First-principles data

Compound	Case	Method	Remark	Bader charge Q_B (reacting Zr, TS) [e]	Bader charge Q_B (reacting N, TS) [e]	Bader charge Q_B (reacting F, TS) [e]	Bader charge Q_B (reacting O, TS) [e]
NH2/NH-terminated β-Si3N4(0001) (6.0 NH2/nm², 6.0 NH/nm²)	etch step (*N)2(*NH)Zr(NH2) + HF(g) + H2O(g) → (*N)2(*NH)ZrF + H2O(g) + NH3(g) (HF replacing NH2, with H2O as the proton's relay; Zr in place of the reacting Si atom; the site also has a dative bond to *NH), 1.50 nm² cell	r2SCAN+rVV10	the saddle covers only a later part of the step; the saddle may be that of another motion; charges from the smooth valence density	2.48	-1.27	-0.79	-1.31